Calculations on hexagonal Y5C (P-6m2) with r2SCAN yield a mass per unit volume of 4.47 g/cm^3, an energy relative to competing phases of 193 meV/atom, an E_coh of 4.72 eV per atom and a D(E_F) of 0.44 per eV per atom.
With r2SCAN, we obtain for tetragonal Ca2LuY2Co5C5 (P42/mmc) a mass per unit volume of 5.65 g/cm^3, an E_coh of 5.43 eV per atom and a D(E_F) of 0.456 per eV per atom.
With r2SCAN, we obtain for orthorhombic Gd3O4 (Pnma) a mass per unit volume of 9.02 g/cm^3, an energy relative to competing phases of 66 meV/atom and an E_coh of 6.83 eV per atom.
With r2SCAN, we obtain for MnSi (P4/mmm) a mass per unit volume of 5.84 g/cm^3, an E_coh of 4.15 eV per atom and a D(E_F) of 0.285 per eV per atom. As measured, MnSi (P213) has a density of 5.88 g/cm³.
Calculations on Fe2Ti2O7 (Cm) with r2SCAN+U yield a mass per unit volume of 3.53 g/cm^3 and an energy relative to competing phases of 139 meV/atom.
Calculations on Li3MnAl2NbO7 (R3m) with r2SCAN+U yield a mass per unit volume of 4.40 g/cm^3 and an energy relative to competing phases of 49 meV/atom.
Calculations on Cu2SnPS4F (P21) (no spin) with r2SCAN+rVV10 yield a mass per unit volume of 4.21 g/cm^3 and an E_coh of 3.86 eV per atom.
With r2SCAN, we obtain for trigonal Zn3WO5 (P3) a mass per unit volume of 7.36 g/cm^3, an energy relative to competing phases of 104 meV/atom and an E_coh of 4.65 eV per atom.
Calculations on monoclinic BiCoMn2O6 (P21/m) with r2SCAN+U+rVV10 yield a mass per unit volume of 7.20 g/cm^3 and an energy relative to competing phases of 34 meV/atom.
With r2SCAN, we obtain for orthorhombic Mo2Mn2Fe2Si5 (Ibam) a mass per unit volume of 6.80 g/cm^3, an E_coh of 4.93 eV per atom and a D(E_F) of 0.60 per eV per atom.
Calculations on Cr2VO5 (P-1) with r2SCAN+U yield a mass per unit volume of 5.00 g/cm^3 and an energy relative to competing phases of 27 meV/atom.
Calculations on hexagonal Sc3N (P63/mmc) with r2SCAN yield a mass per unit volume of 3.43 g/cm^3, an energy relative to competing phases of 15 meV/atom, an E_coh of 5.30 eV per atom and a D(E_F) of 0.46 per eV per atom.
With r2SCAN, we obtain for B2S3 (Cc) a mass per unit volume of 1.00 g/cm^3, an energy relative to competing phases of 39 meV/atom and an E_coh of 4.71 eV per atom. Experimentally, B2S3 (monoclinic, P21/c) has a density of 1.93 g/cm³. Experimentally, B2S3 (phase not stated) has a cohesive energy of 4.4 eV per atom (heats of formation).
Calculations on RuSiO3 (C2/c) (no spin) with r2SCAN yield a mass per unit volume of 5.60 g/cm^3 and an E_coh of 5.66 eV per atom.
With r2SCAN+U+rVV10, we obtain for orthorhombic MnSnVO6 (P21212) a mass per unit volume of 5.64 g/cm^3, an energy relative to competing phases of 28 meV/atom and a D(E_F) of 0.05 per eV per atom.
With r2SCAN, we obtain for tetragonal V6ZnSn (P4/mmm) a mass per unit volume of 6.89 g/cm^3, an energy relative to competing phases of -6 meV/atom, an E_coh of 4.20 eV per atom and a D(E_F) of 0.47 per eV per atom.
Calculations on monoclinic NiRuO3(OH) (Pm) with r2SCAN+U yield a mass per unit volume of 5.84 g/cm^3, an energy relative to competing phases of 11 meV/atom and a D(E_F) of 0.04 per eV per atom.
With r2SCAN, we obtain for tetragonal calcium nitride (I4/m) a mass per unit volume of 2.62 g/cm^3 and an E_coh of 3.95 eV per atom. In the lab, Ca3N2 (Ia-3) shows a density of 2.63 g/cm³ (288 to 298 K).
Calculations on tetragonal Co3Ni2PdCu4 (P4/mmm) with r2SCAN yield a mass per unit volume of 9.53 g/cm^3, an energy relative to competing phases of 34 meV/atom, an E_coh of 4.33 eV per atom and a D(E_F) of 0.58 per eV per atom.
Calculations on CaZrSe3 (C2/m) with r2SCAN yield a mass per unit volume of 4.34 g/cm^3 and an E_coh of 4.84 eV per atom.
Calculations on triclinic Sc2GeSe5 (P-1) with r2SCAN+rVV10 yield a mass per unit volume of 4.72 g/cm^3, an energy relative to competing phases of 80 meV/atom and an E_coh of 4.52 eV per atom.
Calculations on V2O5 (C2/m) with r2SCAN+rVV10 yield a mass per unit volume of 3.80 g/cm^3 and an E_coh of 5.80 eV per atom. Experimentally, V2O5 (Pmmn) has a density of 3.357 g/cm³ and a cohesive energy of 5.56 eV per atom.
With r2SCAN+rVV10, we obtain for orthorhombic Tl2SnS3 (Pnma) a mass per unit volume of 6.62 g/cm^3, an energy relative to competing phases of -15 meV/atom and an E_coh of 3.42 eV per atom. As measured, Tl2SnS3 (monoclinic, C2/m) has a density of 6.34 g/cm³.
Calculations on trigonal Ti9Sn2Si2C6 (P-3m1) with r2SCAN yield a mass per unit volume of 5.31 g/cm^3, an E_coh of 6.30 eV per atom and a D(E_F) of 0.299 per eV per atom.
Calculations on tetragonal Mg3Ag2 (I4/mmm) (ISPIN = 1) with r2SCAN yield a mass per unit volume of 5.08 g/cm^3, an E_coh of 2.35 eV per atom and a D(E_F) of 0.261 per eV per atom.
With r2SCAN, we obtain for tetragonal Fe8C (I4/mmm) a mass per unit volume of 7.58 g/cm^3, an E_coh of 4.94 eV per atom and a D(E_F) of 0.463 per eV per atom.
Calculations on cubic Mn2Zr3O8 (P4332) with r2SCAN+U yield a mass per unit volume of 4.81 g/cm^3 and an energy relative to competing phases of 61 meV/atom.
With r2SCAN, we obtain for trigonal barium arsenide (P-3m1) (ISPIN = 1) a mass per unit volume of 4.88 g/cm^3 and an E_coh of 3.69 eV per atom. In experiments on Ba3As2 (phase not stated), the density is 4.1 g/cm³ (288 K).
Calculations on monoclinic Zn2ZrGeN4 (P21/c) with r2SCAN yield a mass per unit volume of 5.69 g/cm^3, an energy relative to competing phases of 132 meV/atom and an E_coh of 4.56 eV per atom.
Calculations on Fe2S3 (Cc) with r2SCAN yield a mass per unit volume of 3.21 g/cm^3 and an E_coh of 4.10 eV per atom. Experimentally, Fe2S3 (phase not stated) has a density of 4.3 g/cm³ (293 K).
With r2SCAN, we obtain for avicennite (thallic oxide) a mass per unit volume of 10.18 g/cm^3, an E_coh of 3.32 eV per atom and a D(E_F) of 0.048 per eV per atom. Measurements on it find a density of 10.2 g/cm³ and a cohesive energy of 3.12 eV per atom (heats of formation).
Calculations on monoclinic CrNbO5 (P21) with r2SCAN+U+rVV10 yield a mass per unit volume of 4.61 g/cm^3 and an energy relative to competing phases of 123 meV/atom.